crystal & space group & case & theory & remark & result \\
\hline
m-zirconia & - & vacancy–Ti complex (V$_\text{O}$–Ti$_\text{Zr}$), charge -1, spin 1/2, on the O site with 3 Zr at a mean 2.09 Å, about C1 symmetry, nucleus: Zr with 6 O at 2.04 to 2.29 Å, 3.36 Å from the atom with the most spin & DFT-HSE06 & - & net spin on the atom (in its Voronoi cell) -0.058 electrons; net s spin on the atom (in its PAW sphere) -0.007 electrons; net p spin on the atom (in its PAW sphere) -0.001 electrons; net d spin on the atom (in its PAW sphere) -0.032 electrons \\
clean MgO(100) slab & - & ligand transfer O* + Htfac → O-H* + tfac* (tfac = trifluoroacetylacetonate), which hands tfac to a top Mg atom (originally bonded to 5 O), surface unit cell of 1.41 nm² & ωB97M-V//r2SCAN+rVV10 & not checked against measurements & adsorption energy before reaction (negative if bound) -0.96 eV; reaction energy (from the separated reactants to the product) -1.81 eV \\
amorphous InGaO_x (In/Ga = 1/5) & - & Ga atom (bonded to 5 O at 1.82 to 2.11 Å), quenched, defect-free, sample ID 5 & DFT-r2SCAN & such values missed their lab check; a learned potential made the glass; the sign means little, as η is near 1 & quadrupole coupling C_Q of ⁷¹Ga -19.7 MHz; field-gradient asymmetry η 0.90 \\
germanium dangling bond with two O back-bonds and one Ge back-bond near the GeO$_2$/Ge(001) interface (model no. 2) & - & 1.1 Å into the amorphous GeO2 from interface 1, total charge 0, reaction: Ge-H + HF → Ge-F + H2 & HISS & one path at one site in one model; not checked against measurements & energy of the initial state relative to the neutral passivated site alone and HF in the gas -0.13 eV; energy of the transition state relative to the neutral passivated site alone and HF in the gas 1.69 eV; energy of the final state relative to the neutral passivated site alone and HF in the gas 0.28 eV; reaction energy from separated reactants to separated products -0.33 eV \\
amorphous In$_2$O$_3$ (a-In$_2$O$_3$) & - & O atom (of a hydroxyl; neighbours In at 2.24 Å (which has 5 O), In at 2.33 Å (6 O), In at 2.34 Å (6 O); H at 0.971 Å; 0.97 Å from the defect) at interstitial H (charge -1; as a hydroxyl; nearest metals In at 2.5 Å, In at 2.6 Å, In at 2.6 Å, In at 2.7 Å and In at 3.0 Å) & DFT-r2SCAN & not checked against measurements; a learned potential made the glass; it may ionize in a larger cell; metals trap two of the electrons, and in HSE06 such forms are almost never as stable as charge +1; includes a lasting rearrangement of the glass; without the cell's charged background, about 0.2 eV higher per unit of positive charge; with the core hole its sign may differ & initial-state O 1s binding-energy shift (relative to its element's mean in the defect-free film) 1.03 eV; initial-state O 1s binding-energy shift (relative to the same atom without the defect) 1.46 eV \\
gallium arsenide & - & Se–N complex (Se$_\text{As}$–N$_\text{As}$), charge 0, spin 1/2, about Cs symmetry, nucleus: Ga with 4 As at 2.45 to 2.47 Å, 7.61 Å from the atom with the most spin, mean of 2 alike & r2SCAN on HSE06 geometries & this charge is never the stable one; the cell is far too small for this state & net spin on the atom (in its Voronoi cell) 0.016 electrons \\
oxidation of the Ge–Si bond in GeH(SiH$_3$)$_2$-SiH$_3$ (a cluster model of SiGe) by aqueous H$_2$O$_2$ in the presence of HCl & - & 3 extra waters included explicitly, relative to the preassociated etchant at 1 M, single-step oxidation path & LC-ωPBE-D3(BJ)/SMD//B3LYP-D4 & this method missed its lab check; ωB97M-V's barriers for Ge and SiGe are far above those from measured etch rates & Gibbs energy barrier at 25 °C (largest rise from the reactants or any minimum reached first) 159.2 kJ/mol; log10 of the Eyring rate per bond in s⁻¹ (25 °C, 1 mol/L of preassociated etchant) -15.1 \\
gallium phosphide & - & Hf on the Ga site (Hf$_\text{Ga}$), charge +1, atom: Ga with 4 P at 2.35 to 2.39 Å, 3.9 Å from the defect & DFT-r2SCAN & - & Bader charge of Ga (ground state) 0.80 e; change in the Bader charge of Ga (from the perfect crystal) 0.00 e \\
amorphous InZnO_x (In/Zn = 1/5) & - & O atom (bonded to 1 In and 3 Zn at 1.94 to 2.06 Å), quenched, defect-free, sample ID 4 & HSE06 on r2SCAN geometries & such values missed their lab check; a learned potential made the glass & quadrupole coupling C_Q of ¹⁷O 1.61 MHz \\
reaction Cu(cod)* → Cu(cyclo[CH2CH2CHCHCH2CHCHCH])* + H* on Al/Cu-terminated θ-CuAl2(101) & - & cod: 1,5-cyclooctadiene & rev-vdW-DF2 & - & C-H distance in the transition state (breaking bond) 1.66 Å; magnitude of the transition state's imaginary frequency (rigid slab) 431 cm-1; net Bader charge on the adsorbate in the transition state -1.22 e; zero-point correction to the forward barrier -0.20 eV \\
the reactant complex of the gas-phase oxidative addition Cu(hfac) + SiH2Cl2 → CuH(SiHCl2)(hfac) & - & singlet; hfac: hexafluoroacetylacetonate & PBE0-D3(BJ)//ωB97X-D3(BJ) & not checked against measurements & enthalpy at 298 K relative to the separated reactants -71.5 kJ/mol \\
uncovered (110) surface of SnO$_2$ with the rutile structure & - & ordered monolayer of the alcohol C18H38O (R-OH → RO* + H*, R = octadecyl, H* on a surface anion), molecules packed at 2.33 per nm², 1 to a cell & r2SCAN+rVV10 on rev-vdW-DF2 geometries & not checked against measurements; sensitive to the slab's thickness & reaction energy per molecule (from the uncoated surface and the gas, negative if favourable) -3.55 eV \\
the reaction MoOBr* → MoO* + Br* on Si-terminated Mo5Si3(110) & - & - & RPBE//rev-vdW-DF2 & the barrier may be too low, as DFT didn't follow the whole path & activation barrier from the adsorbed reactant 0.85 eV \\
Si–O bond cleavage in Si(OH)$_3$-OH by H2O in the aqueous phase & - & 1 extra explicit H2O, pure water, associative mechanism & ωB97M-V/SMD//B3LYP-D4 & this method missed its lab check & Gibbs energy of the reactant complex relative to the separated reactants (25 °C) 12.4 kJ/mol; Gibbs energy of the first transition state relative to the separated reactants (Si-O forms, 25 °C) 64.3 kJ/mol; Gibbs energy of the intermediate relative to the separated reactants (adduct, 25 °C) 60.4 kJ/mol; Gibbs energy of the second transition state relative to the separated reactants (Si-O breaks and 2 H transfers, 25 °C) 106.5 kJ/mol; Gibbs energy of the product complex relative to the separated reactants (25 °C) 12.7 kJ/mol \\
silicon & - & Zn–Se complex (Zn$_\text{Si}$–Se$_\text{Si}$), spin-polarized, total moment 1 μB at charge state +1 and 0 μB at charge state 0 & HISS & the carrier changes its orbital on the way; from an extrapolated curve; such barriers missed their lab check, and real ones can be far lower & classical capture barrier from the configuration-coordinate curves (electron capture at charge +1) 1.35 eV; classical capture barrier from the configuration-coordinate curves (hole capture at charge 0) 0.00 eV \\
monolayer of WS2 & - & one impact of a neutral 15 eV Ar atom, incident along the normal, on a line that passes 0.49 Å from S at the top and 1.42 Å from W 1.6 Å below the top, slab at 0 K & r2SCAN molecular dynamics & one trajectory, not a mean & kinetic energy of the atoms that stay (at the run's end, after 604 fs) 2.97 eV; gain in potential energy (at the run's end, after 604 fs) 4.44 eV; energy carried off by the damping that stands for the surrounding solid (at the run's end, after 604 fs) 1.82 eV \\
YAG (YAG) & - & Co on the Al site (Co$_\text{Al}$), substitutional site 16a, coordination number 6 with O ligands, mean bond length at the site 1.92 Å & DD-RSH-CAM & this charge state isn't settled & distance from the Co atom to its nearest neighbour, O (charge +4) 1.83 Å; displacement of the Co atom from the lattice site (charge +4) 0.26 Å; distance from the Co atom to its nearest neighbour, O (charge -1) 2.09 Å; displacement of the Co atom from the lattice site (charge -1) 0.00 Å \\
amorphous In-Ga oxide (In:Ga = 3:1) & - & In atom (bonded to 5 O; 3.54 Å from the defect) at interstitial H (charge -1; as a hydroxyl; nearest metals Ga at 2.4 Å, In at 2.4 Å, In at 2.5 Å, In at 2.7 Å and In at 3.5 Å) & LAK on r2SCAN geometries & such values missed their lab check, which had only other elements; a learned potential made the glass; metals trap two of the electrons, and in HSE06 such forms are almost never as stable as charge +1; includes a lasting rearrangement of the glass & quadrupole coupling C_Q of ¹¹⁵In -195 MHz \\
reaction 3 HfCpCl3(g) + 5 NH3(g) → Hf3N4(s) + 3 CpH(g) + 3/2 H2(g) + 1/2 N2(g) + 9 HCl(g) & - & - & rev-vdW-DF2 & this method missed its lab check, putting depositions too far uphill & electronic reaction energy 8.91 eV; reaction free energy with each gas at 1 bar (200 °C) 4.29 eV; reaction free energy with each gas at 1 bar (300 °C) 3.62 eV; reaction free energy with each gas at 1 bar (400 °C) 2.94 eV \\
amorphous In-Ga-Zn-O (In:Ga:Zn = 5:1:6) & - & O atom (bonded to 1 In, 1 Ga and 2 Zn; 2.54 Å from the defect) at an O vacancy (charge +2; the missing O was bonded to 2 In and 2 Zn; nearest metals In at 2.2 Å, Zn at 2.5 Å, Zn at 2.5 Å, Zn at 2.9 Å and Zn at 3.2 Å) & DFT-r2SCAN & such values missed their lab check; a learned potential made the glass; includes a lasting rearrangement of the glass & quadrupole coupling C_Q of ¹⁷O -2.94 MHz; field-gradient asymmetry η 0.81 \\
amorphous GaZnO_x (Ga/Zn = 5/1) & - & O atom (neighbours Ga at 1.82 Å (which has 4 O), Ga at 1.87 Å (4 O), Ga at 2.06 Å (5 O)), quenched, defect-free, sample ID 3 & DFT-r2SCAN & not checked against measurements; a learned potential made the glass & initial-state O 1s binding-energy shift (relative to its element's mean in the defect-free film) 0.33 eV \\
(Li, Nb)-codoped GaN in the rocksalt structure (16.7% and 16.7% of cation sites, respectively) & - & σ = 0, single SQS configuration, Ga$_{32}$Li$_8$Nb$_8$N$_{48}$ & r2SCAN+rVV10 & - & mean Bader charge of Ga 1.73 e; mean Bader charge of Nb 2.45 e; mean Bader charge of Li 0.89 e; mean Bader charge of N -1.71 e \\
monoclinic YAl$_3$N$_4$ & #8 & interstitial Li atom (Li$_\text{i}$), ordered alloy & r2SCAN with HSE06 band edges & a lower state may be missing & highest stable charge 1 e; lowest stable charge 0.00 e \\
hexagonal ruthenium & #194 & Mg_Ru-C_i pair, 96-atom host supercell & PBEsol on rescaled r2SCAN geometries & not checked against measurements; the interaction reaches far, so further shells and periodic images may matter; only an order of magnitude, with no vibrational entropy & log10 of the equilibrium pairing constant (the pairs' concentration over the product of the lone atoms', all per host atom, in dilute solution at 100 °C) 5.1; log10 of the equilibrium pairing constant (the pairs' concentration over the product of the lone atoms', all per host atom, in dilute solution at 400 °C) 3.3 \\
monoclinic Hf$_{0.5}$Zr$_{0.5}$O$_2$ (P21/c) alloyed with La and P at 3.12% and 3.12% of the metal sites, respectively & - & σ = 0, single SQS configuration, Hf$_{15}$Zr$_{15}$LaPO$_{64}$ & DFT (LDA) & not checked against measurements & energy relative to the polar Pca21 phase -19.6 meV per formula unit \\
free-standing (211) slab of antipolar orthorhombic (Pbca) HfO$_2$ with 5 cation layers & - & orientation given for a 10.0 × 5.2 × 5.0 Å bulk cell, each surface with 4 NH in place of 4 O per 89 Å² & one-shot HSE06 on r2SCAN+rVV10 orbitals and geometries & not checked against measurements; sensitive to the arrangement of H & change in ionisation energy from the bare film (from the bulk band edge, mean of both faces) -0.96 eV \\
near-interface O dangling bond (one Si back-bond) for SiO$_2$ on Si$_{0.5}$Ge$_{0.5}$(001) biaxially strained to the Si lattice constant & - & 5.3 Å into the amorphous SiO2 from interface 1, total charge 0, reaction: O-H → bare O + H on a nearby anion & HSE06 + transition-state theory with a kT/h prefactor & one path at one site in one model; not checked against measurements & log10 of the zero-point-corrected forward rate per second (at 125 °C) -22.9; log10 of the zero-point-corrected forward rate per second (at 400 °C) -8.1; log10 of the zero-point-corrected reverse rate per second (at 125 °C) 8.5; log10 of the zero-point-corrected reverse rate per second (at 400 °C) 10.5 \\
W substituting for Al at the coincidence interface of Al-terminated θ-CuAl2(001) with Ti(0001) & - & A = 1.08 nm² per solute, coincidence lattice of 3:15 surface meshes, azimuthal rotation 15°, Ti strained by 0.1% and -3.6% & DFT-r2SCAN & not checked against measurements; an idealized interface, with no sites tried inside the Ti; the partner has distorted; the host has moments that may be an artifact; the interface was relaxed in a higher electronic state; the conductor would break within itself first; the fracture surfaces are metastable & free-surface segregation energy from a substitutional site in bulk CuAl2 (negative if bound) (solute on the CuAl2 fracture surface) 0.15 eV \\
interstitial H in amorphous In-Ga-Zn oxide (In:Ga:Zn = 1:3:2) & - & 168-atom sample no. 3 & r2SCAN + transition-state theory & a learned potential made the glass; the activation energy is too high, to judge by measurements & log10 of the diffusivity's Arrhenius prefactor in cm²/s (charge +1, 100 to 400 °C) -1.8 \\
V_O–H pair near the amorphous SiO$_2$/β-Ga$_2$O$_3$($\bar{2}$01) heterointerface & - & site 1.0 Å deep in the β-Ga$_2$O$_3$ layer from interface 1 & TASK & one site in one model; the passivant doesn't stay bonded at the defect; its depth differs with its charge; the same calculation in HSE06 missed its lab check & transition level above valence band of β-Ga2O3 (+1/-1) 3.94 eV \\
added Sn atom in a-Ru$_{70}$Ta$_{30}$ & - & starting positions at the largest voids, after relaxation, mean over sites & RPBE on r2SCAN geometries & not checked against measurements; a learned potential made the glass & solution energy (against bulk Sn) 0.41 eV; solution energy at the easiest hop's saddle (against bulk Sn) 2.08 eV \\
a-InGaZnO (In:Ga:Zn = 1:4:1) with one O atom replaced by Cl & - & at E$_F$ = E$_{CBM}$, against ½Cl$_2$ and ½O$_2$ & HISS & a learned potential made the glass; not checked against measurements & standard deviation over sites of the formation energy (charge +1) 0.49 eV \\